{"formula": "crystalline SiO2 in the α-cristobalite form, (101) face, with 4.9 F atoms/nm²", "case": "top Si atom (originally bonded to 3 O and 1 F) carrying 1 C2H5 (the surface has 1 F fewer), 1.63 nm² surface cell", "xc": "r²SCAN+rVV10", "Bader charge of the Si atom [e]": 3.25, "Σq_Bader over the ligands [e]": -0.68, "outward movement of the Si atom [angstrom]": 0.07, "shortest surface bond of the Si atom [angstrom]": 1.63, "remaining back-bond count of the Si atom to the surface": 3}